{"compound": "trigonal GaAl5P5N", "space_group": "P3m1", "method": "DFT-HSE06", "computed VBM–CBM gap [eV]": 1.41}
{"compound": "monoclinic WOs3P6Sb2", "space_group": "Cm", "system": "using the WMo3P6Sb2 cell parameters", "method": "OFR2", "D(E) averaged from about 0.4 eV below to about 0.4 eV above E_F [states/eV per atom]": 0.467}
{"compound": "tetragonal Hf-Mo compound Hf3Mo4", "space_group": "I4/mmm", "method": "PET-MAD-S 1.6 (machine-learned potential)", "lowest q = 0 optical phonon frequency ν_opt (minus sign if imaginary) [cm⁻¹]": 58.45}
{"compound": "monoclinic In3PSb2", "space_group": "Cm", "method": "DFT-HSE06", "remark": "doubtful: the cells may differ in a second way, such as a distortion that only some of them made, so their differences needn't come from the stated change", "D(E) averaged from about 0.2 eV below to about 0.2 eV above E_F [states/eV per atom]": 0.267}